Crystal; Symmetry; Case; Functional; Remark; Result
fluorinated (0001) surface of wurtzite ZnO (5.6 bridging fluorine atoms per nm²) after exchanging 2.8 oxygen atoms per nm² for 2 fluorine atoms apiece; -; 1.08 nm² cell; r2SCAN+rVV10; "a rebuilt layer, which a real surface needn't reach; the polar slab has an unscreened field"; surface-modification-induced change in vacuum level relative to the electrostatic potential at the slab center 0.52 eV
interstitial H atom in the vicinity of the a-Al2O3/a-InGa3Zn2O8 interface; -; 6.4 Å into the amorphous InGa3Zn2O8 from interface 1, bonded to 1 O at charge +1, bonded to 2 Zn at charge -1; r2SCAN; "one site in one model; shallow levels aren't counted"; Fermi-level-independent charge state in the band gap of amorphous InGa3Zn2O8 1 e
gas-phase reaction Al(dmap)I2 → AlI2 + dmap; -; dmap: 1-dimethylamino-2-propoxide; a collision-limit estimate on PBE0-D3(BJ) with Lindemann falloff; not checked against measurements; log10(k_max / s⁻¹) at 300 °C in 100 Pa N2, with k_max an upper bound on the rate constant -28.4
the reaction cyclo[CH2CH2CH2CHCHCH]* → chd* + H* on Ru(10-11); -; chd: 1,3-cyclohexadiene; optB88-vdW//rev-vdW-DF2; the same calculation in rev-vdW-DF2 missed its lab check; barrier height from the adsorbed reactant to the transition state 0.06 eV
Sb on the Si site at the (114)[1-10] symmetric tilt grain boundary in C11b WSi2; -; one solute atom per 0.82 nm²; PBEsol; not checked against measurements; segregation energy at the most stable site, relative to a substitutional site in bulk WSi2 (negative = favorable segregation) -0.95 eV
gaseous RuH2Cl2; -; name: dichlorodihydridoruthenium; binary-encounter-Bethe (BEB) theory on Hartree-Fock orbitals with an ωB97M-V threshold; "not checked against measurements; Hartree-Fock's electronic state may differ from DFT's"; "electron collisional ionisation rate coefficient in a Maxwellian plasma with kT_e = 2 eV 2e-16 m³/s; electron collisional ionisation rate coefficient in a Maxwellian plasma with kT_e = 3 eV 1.9e-15 m³/s; electron collisional ionisation rate coefficient in a Maxwellian plasma with kT_e = 5 eV 1.4e-14 m³/s; electron collisional ionisation rate coefficient in a Maxwellian plasma with kT_e = 10 eV 7.8e-14 m³/s"
surface-hydroxylated (0001) α-Al2O3 (areal density of bridging OH = 15.3 nm⁻²); -; "C atom (in C6H16HfN2; bonded to 3 H and C; one of 2 alike) of the adsorbed product of the step O-H* + O-Hf(NEtMe)3* → (O)2Hf(NEtMe)2* + HNEtMe (earlier: Hf(NEtMe)4 binds at O-H and loses NEtMe as HNEtMe), coverage 0.73 per nm²"; HSE06 ΔSCF on r2SCAN+rVV10 geometries; "its lab check passed, but had no case like this; the product may have lower forms"; C 1s core-electron binding energy (CEBE) from the adsorbate-free substrate's vacuum level on a scale anchored to one measured line 288.92 eV
molybdenum substituted for one ruthenium atom 2.2 Å beneath the CsCl-type RuSi(110) surface terminated by both ruthenium and silicon; -; -; rev-vdW-DF2; -; "Mo height above the topmost atoms of the clean surface -2.21 Å; shift of Mo from its lattice site 0.00 Å; minimum Mo–Si interatomic distance 2.49 Å; minimum Mo–Ru interatomic distance 2.95 Å; partial charge on Mo from Bader analysis 0.03 e; maximum host-atom displacement 0.07 Å"
surface reaction CoCl2* + B* ⟶ CoCl* + BCl* on the Co(0001) slab; -; -; RPBE//rev-vdW-DF2; "the saddle is only one stage's, and another may be higher; a lower path, on which other bonds change too, may exist; DFT didn't follow the whole path"; E_act vs. separately adsorbed reactants 0.39 eV
one ruthenium atom on an unsupported, defect-free monolayer of 1H-WS2; -; at the transition state for passing through; r2SCAN+rVV10; -; distortion energy of the sheet 7.86 eV
anatase titanium(IV) oxide; #141; Ni interstitial (Ni_i); r2SCAN; a lower state may be missing; "no. of unpaired e⁻ (charge +4) 2; no. of unpaired e⁻ (charge +3) 1; no. of unpaired e⁻ (charge +1) 1; Ni site-projected magnetic moment inside the PAW augmentation sphere, defect charge +4 1.08 μB; Ni site-projected magnetic moment inside the PAW augmentation sphere, defect charge +3 0.81 μB; Ni site-projected magnetic moment inside the PAW augmentation sphere, defect charge +1 0.88 μB"
the fcc Ir(111) / D022 Al3Ti(112) junction; -; listed from the bottom up, matched at 13:3 surface cells, strained by up to 2.3%, each crystal's close-packed rows turned from the last one's by 21°; PBEsol + Landauer transport; "the same calculation in r2SCAN missed its lab check on sharp joins of pure metals; an idealized interface"; "ASR (area-specific resistance) 1.49 fΩ m²; mean reflection coefficient for electrons arriving from the bottom Ir layer 81.0 %; mean backscattering probability for electrons from the upper Al3Ti 28.1 %; Landauer conductance per unit area 0.3651 ×10¹⁵ S/m²"
the gas-phase dissociative electron attachment e⁻ + InH(NH2) → InH⁻ + NH2; -; -; PBE0-D3(BJ)//ωB97X-D3(BJ); not checked against measurements; E_th (thermochemical, 0 K) 1.27 eV
a-Si3N4 surface bearing 4.3 NH2 groups and 4.3 NH groups per nm²; -; reaction NH2* + EtOH → OEt* + NH3 (EtOH = ethanol), 1.16 nm² cell; ωB97M-V//r2SCAN+rVV10; "r2SCAN+rVV10 missed its lab check on barriers; its edge-sharing tetrahedra may be unusually reactive; one patch of a glass that a learned potential made; the slab has a lower form"; "activation energy E_a referenced to the adsorbed state 1.62 eV; E_TS relative to the separated reactants 0.78 eV"
reaction IrCl3(NH2)(g) + e⁻ → IrCl3⁻(g) + NH2⁺(g) + e⁻; -; -; r2SCAN-D4//ωB97X-D3(BJ); "not checked against measurements; a ground state's spin is unsure"; E_th (thermochemical, 0 K) 10.66 eV
AlH3(N(CH3)3) adsorbed on Al-terminated θ-CuAl2(001) precovered with 2.2 dmap per nm²; -; 1.83 nm² cell, dmap: 1-dimethylamino-2-propoxide; r2SCAN+rVV10//rev-vdW-DF2; "the same calculation in rev-vdW-DF2 missed its lab check on clean surfaces; the surface itself rearranges; the clean surface's cell may differ in width"; change in adsorption energy relative to the clean surface (positive = weaker binding) 0.75 eV
Σ21 (111) twist grain boundary in diamond-cubic C; -; -; PBEsol; from thin grains and few k-points, so it can be tenths of an eV off; calculated electronic band gap 4.30 eV
the gas-phase dissociation IrOBr4 → IrBr4 + O; -; -; PBE0-D3(BJ)//ωB97X-D3(BJ); "not checked against measurements; a ground state's spin is unsure"; 0 K bond dissociation energy 3.02 eV
Ruddlesden-Popper Ca4Zr3O10; -; stress-free, space group P21/c, the ideal Ruddlesden-Popper cell's axes a ≤ b; PBEsol on r2SCAN+rVV10 geometries; "this method missed its lab check; the Ruddlesden-Popper cell can't hold tilts that may lower it"; "high-frequency dielectric constant along a 4.46; bb component of the electronic dielectric tensor 4.46; ε_∞ along c 4.38"
amorphous InGaZnO4 of low density (5.53 g/cm³); -; "H atom (of a hydroxyl; nearest O at 1.000 and 1.62 Å; its O has Ga at 1.94 Å (which has 4 O), Zn at 1.98 Å (4 O)) at interstitial H (charge -1; as a hydroxyl; nearest metals Ga at 2.3 Å, Zn at 2.4 Å, Zn at 2.7 Å, Ga at 2.8 Å and In at 2.9 Å)"; r2SCAN; "such values missed their lab check, which had only other elements; a learned potential made the glass; metals trap two of the electrons, and in HSE06 such forms are almost never as stable as charge +1"; "electric quadrupole coupling constant C_Q of the ²H nucleus 0.190 MHz; η (EFG) 0.17"
ZB gallium monoarsenide; -; Cl substituting for As (Cl_As), neutral, Cl relaxed off the site, 1e20 defects/cm³; r2SCAN + T-matrix and Boltzmann transport; "this method missed its lab check; rough, as an atom is too loosely held to be harmonic"; "phonon thermal conductivity at room temperature with mean free paths limited to 20 nm by boundary scattering 4.55 W/(m K); phonon thermal conductivity at room temperature with mean free paths limited to 100 nm by boundary scattering 7.13 W/(m K); phonon thermal conductivity at room temperature with mean free paths limited to 1000 nm by boundary scattering 9.38 W/(m K)"
SiO2 on Si(001) (model 2); -; "Si atom (bonded to 1 O at 1.65 Å and 3 Si at 2.32 to 2.41 Å; 4.0 Å from the defect's centre; 2.7 Å into the Si from the interface) at a regular Si-Si bond with added H (charge -1; 1.6 Å into the Si from the interface) in a stack"; PBEsol ΔSCF on HSE06 geometries; "atoms' shifts narrowly missed their lab check; one small model of the interface; the frozen core made Si's shifts 12% too large in test molecules"; "Si 2p CLS vs. the same atom with the defect absent -0.61 eV; initial-state contribution to the Si 2p core-level shift relative to the same atom without the defect -0.65 eV; core-hole screening contribution to the Si 2p shift with respect to the same atom in the absence of the defect 0.04 eV"
clean Mo(110); -; "surface Mo atom (bonded to 10 Mo, and to Cl and Mo of the adsorbate; 0.1 Å above the adsorbate-free surface's top heavy atom; one of 2 alike) beside the adsorbed product of the step MoOCl4 → MoOCl3* + Cl*, coverage 0.89 per nm²"; PBEsol ΔSCF on r2SCAN+rVV10 geometries; "its lab check passed, but had no case like this; the product may have lower forms"; "Mo 3d5/2 BE (vs. E_F, one-point calibration to experiment) 227.77 eV; Mo 3d5/2 chemical shift referenced to the substrate's own Mo 3d5/2 line -0.12 eV"
gaseous TaEt3; -; -; PBE0-D3(BJ); a ground state's spin is unsure; "Ta-C internuclear separation (center-ligand) 2.049 Å; IAO partial charge of the central Ta atom 0.77 e; q(Ta) of the central atom from Bader analysis 1.48 e"
amorphous InGaZnO_x (In/Ga/Zn molar ratio 2/3/1); -; "O atom (bonded to 2 In, 1 Ga and 1 Zn; 2.80 Å from the defect) at an O vacancy holding one H (charge -1; as H on metal; the missing O was bonded to 1 In and 2 Ga; nearest metals Ga at 1.8 Å, Ga at 1.8 Å, In at 2.1 Å, Ga at 3.6 Å and Ga at 3.6 Å)"; LAK on r2SCAN geometries; "such values missed their lab check; a learned potential made the glass; it may ionize in a larger cell; metals trap two of the electrons, and in HSE06 such forms are almost never as stable as charge +1"; oxygen-17 quadrupolar coupling C_Q 2.75 MHz
clean (010)-oriented NiSi surface (Pnma convention, b shorter than a and c); -; "surface Ni atom (bonded to 4 Si, and to Cl and Ta of the adsorbate; 0.3 Å above the adsorbate-free surface's top heavy atom) beside intact adsorbed TaCl5, coverage 0.89 per nm²"; RPBE ΔSCF on r2SCAN+rVV10 geometries; "its lab check passed, but had no case like this; the thin slab distorts; the surface is metastable, as it has a lower form; at best metastable, as a reacted form is lower"; Ni 2p3/2 chemical shift referenced to the substrate's own Ni 2p3/2 line -0.56 eV
gas-phase dissociative ionization e⁻ + Ti(MeCp)F3 → TiF3 + MeCp⁺ + 2 e⁻; -; -; ωB97M-V//ωB97X-D3(BJ); "not checked against measurements; a ground state's spin is unsure"; E_th (thermochemical, 0 K) 11.01 eV
hydroxylated monoclinic ZrO2(-111) with 4.5 bridging OH nm⁻²; -; "reaction O-H* + Ru(tmm)(CO)3 → O-Ru(CO)3(tmm·H)* (Ru(tmm)(CO)3 = tricarbonyl(trimethylenemethane)ruthenium) at a full inhibitor layer of trimethoxy(propyl)silane (bound by Si(nPr)(OMe)3 + H* → SiC5H13O2* + CH4O; 2.3 per nm²), less one molecule per cell,, 1.33 nm² cell"; ωB97M-V//r2SCAN+rVV10; "not checked against measurements; from a constrained structure, not a true saddle; the true top may be higher"; "E_TS relative to the separated reactants 0.23 eV; activation energy E_a referenced to the adsorbed state 1.43 eV; E_TS(inhibited) − E_TS(uninhibited), each at its best site -0.22 eV"
water-induced Si–H bond rupture in Si(GeH3)(SiH3)(OH)–H, a cluster model for SiGe, in aqueous solution; -; 3 further explicit waters, in pure water, direct path with no adduct; r2SCAN-D4/SMD//B3LYP-D4; "this method missed its lab check; the change with temperature is unreliable"; "decadic logarithm of the Eyring–Polanyi rate per bond in s⁻¹ at 80 °C in neat water -1.3; decadic logarithm of the Eyring–Polanyi rate per bond in s⁻¹ at 160 °C in neat water -0.2"
WH2 + H⁺ + 2e⁻ channel in the electron ionization of gas-phase WH3; -; -; PBE0-D3(BJ)//ωB97X-D3(BJ); not checked against measurements; E_th (thermochemical, 0 K) 16.43 eV
gas-phase reaction Zn(vinyl)Cl → ZnHCl + C2H2; -; -; transition-state theory on ωB97M(2)//PBE0-D3(BJ); not checked against measurements; "log10 k∞ (s⁻¹) at 200 °C -15.4; log10 k∞ (s⁻¹) at 300 °C -10.3; log10 k∞ (s⁻¹) at 400 °C -6.7"
amorphous InGaZnO_x (In/Ga/Zn molar ratio 1/1/4); -; "Ga atom (bonded to 4 O; 2.41 Å from the defect) at interstitial H (charge +1; as a hydroxyl; nearest metals Zn at 2.3 Å, Ga at 2.4 Å, Ga at 2.7 Å, Zn at 2.8 Å and Zn at 3.2 Å)"; HSE06 on r2SCAN geometries; "such values missed their lab check; a learned potential made the glass; includes a lasting rearrangement of the glass"; ⁷¹Ga quadrupolar coupling constant C_Q 10.8 MHz